Compound; Space group; System; Method; Relative change in the (0001) interplanar spacing [%]
Ge4 Ni1 Pt3 Ti4; R3m; -1.5% (0001) biaxial strain; r2SCAN meta-GGA; 1.161
AlB2-type ZrB2; P6/mmm; -1.2% biaxial strain in the (0001) plane; DFT (PBE); 0.699
S3 Se3 Sn2 Ti1; P3m1; -2.25% (0001) biaxial strain; PBE+D3(BJ); 1.640
Al1 Ga3 O8 Zn2; R-3m; -1.5% (0001) biaxial strain; DFT (PBEsol); 0.998
Nb4 S3 Se5; P3m1; +1.5% (0001) biaxial strain; PBE+D3(BJ); -0.596
Cu3 Ru2; R-3m; -0.5% (0001) biaxial strain; DFT (PBEsol); 0.358
S; P3_121; +0.75% (0001) biaxial strain; PBE+D3(BJ); -0.133
gamma-GaSe; R3m; +3% (0001) biaxial strain; PBE+D3(BJ); -1.984
C3 Si2 Ta1; P3m1; -1.6% (0001) biaxial strain; r2SCAN meta-GGA; 0.750
Co1 Ir1 Ru1; P3m1; -1.5% (0001) biaxial strain; DFT (PBEsol); 0.698
Ge1 Ni4 Si3; R3; -1% (0001) biaxial strain; DFT (PBE); 1.130
Al3 Ga1 O6; R-3; -1% (0001) biaxial strain; DFT (PBEsol); 0.504
Ga1 In2 O6 Sc1; R3; -1.2% (0001) biaxial strain; DFT (PBE); 1.106
Al2InGa3Sb6; P31m; +1.2% biaxial strain in the (0001) plane; DFT (PBEsol); -0.525
Li1 Na3 S4; P-3m1; +1.2% (0001) biaxial strain; DFT-LDA; -0.410
Al1 Ni1; R-3m; +3% (0001) biaxial strain; DFT (PBEsol); -1.529
ilmenite-type CdTiO3; -; +2% (0001) biaxial strain; DFT (PBEsol); -1.982
Ge3 Si1 Sn4; P3m1; -1.5% (0001) biaxial strain; DFT (PBEsol); 0.716
Br1 N1 Ti2; P-6m2; +1% (0001) biaxial strain; DFT (PBEsol); -0.377
Cr3 Mo4 N8 Ti1; P3m1; -1.5% (0001) biaxial strain; r2SCAN meta-GGA; 0.812
In5BN4P2; P3m1; -2% biaxial strain in the (0001) plane; DFT (PBEsol); 1.081
Ta4WC5; R-3m; +1.5% biaxial strain in the (0001) plane; DFT (PBE); -1.189
Mo1 S4 W1; P-3m1; +0.5% (0001) biaxial strain; PBE+D3(BJ); -0.163
Hf1 Se10 Ti4; P-3m1; -3.6% (0001) biaxial strain; PBE+D3(BJ); 1.931
Cu1 Ga1 Se2; P6_3/mmc; -1.5% (0001) biaxial strain; DFT (PBEsol); 0.522
In2Al3As5; R3m; +1% biaxial strain in the (0001) plane; DFT-LDA; -0.571
Ge1 Mg2 O4; P-3m1; +0.5% (0001) biaxial strain; DFT (PBE); -0.177
Al4 In1 N5; R-3m; -0.75% (0001) biaxial strain; DFT (PBEsol); 0.198
Li3LaBi2; P-3m1; +1% biaxial strain in the (0001) plane; DFT (PBEsol); -0.537
Fe4Ta2O9; P-3c1; -1.5% biaxial strain in the (0001) plane; DFT (PBE); 1.554
C2 Cr1 Mo1; R-3m; -1% (0001) biaxial strain; DFT (PBE); 1.013
NiAs-type BaO; -; +0.5% (0001) biaxial strain; DFT (PBE); -0.180